DFT results

We ran DD-RSH-CAM on interstitial F in alpha-As2Te3 (C2/m) (remark: this charge state isn't settled) and found that its minimum F–As interatomic distance in charge state +1 is 1.79 Å and its minimum F–Te interatomic distance in charge state -1 is 2.54 Å.